Calculated properties

compound	case	method	remark	C_Q(¹⁷O) [MHz]
reduced-density amorphous InGaZnO4 (ρ = 5.53 g cm⁻³)	O atom (bonded to 1 In and 2 Ga; 2.83 Å from the defect) at interstitial H (charge -1; as H on metal; nearest metals In at 2.0 Å, In at 2.0 Å, Zn at 2.4 Å, Zn at 2.9 Å and In at 3.1 Å)	LAK on r2SCAN geometries	such values missed their lab check; a learned potential made the glass; usually not the lowest form at this charge	5.30